Calculated properties

PET-OMAD-S+D3(BJ) (machine-learned potential) run on As2B5PSb2 (I-4m2) finished: elastic constant C44 = 110.5 GPa, Poisson's ratio (Hill) = 0.214, HV (empirical estimate) = 14.02 GPa, speed of sound (longitudinal, polycrystalline) = 6.789 km/s, transverse wave speed cT in a polycrystalline solid = 4.095 km/s, elastic Debye temperature θD = 554.7 K
PET-OMat-S (machine-learned potential) run on BGeNi4 (P4/mmm) finished: elastic constant C44 = 32.90 GPa, Poisson's ratio (Hill) = 0.389, speed of sound (longitudinal, polycrystalline) = 5.573 km/s, transverse wave speed cT in a polycrystalline solid = 2.378 km/s, elastic Debye temperature θD = 354.8 K